Formula; Symmetry; Case; Functional; Remark; Result
L12 PdCu3; -; magnesium-for-palladium substitution, 1 in every 8 substituted; DFT-HSE06; doubtful; average DOS within approximately ±0.4 eV of the Fermi level 0.197 states/eV per atom
TaMo2ReSe8; #25; neutral missing selenium atom (next to 1 Mo and 2 Ta), 24 atoms per supercell; rVV10; -; "average DOS within approximately ±0.4 eV of the Fermi level 0.429 states/eV per atom; spin polarization near the Fermi level 2.89 %; net magnetic moment of the simulation cell (spin only) 0.798 μB; maximum site-projected spin moment 0.218 μB"
NdIrSi3; I4mm; -; HISS; -; "average DOS within approximately ±0.4 eV of the Fermi level 0.219 states/eV per atom; spin polarization near the Fermi level 0.35 %; maximum site-projected spin moment 3.016 μB"
Mg4La3Sc; #123; lithium-for-magnesium substitution (9-fold site), Li doping level: 25%; DFT-PBEsol; -; average DOS within approximately ±0.4 eV of the Fermi level 1.080 states/eV per atom
Zr2PtGa3; #194; -; DFT-r2SCAN; -; average DOS within approximately ±0.4 eV of the Fermi level 0.710 states/eV per atom
Mg2RhAu4; #139; -; DFT-PBEsol; -; average DOS within approximately ±0.4 eV of the Fermi level 0.394 states/eV per atom
NiCu6Ge; Amm2; -; BEEF-vdW; -; average DOS within approximately ±0.4 eV of the Fermi level 0.391 states/eV per atom
BaCaRh6Ge4; #191; -; HSEsol; doubtful; average DOS within approximately ±0.4 eV of the Fermi level 0.290 states/eV per atom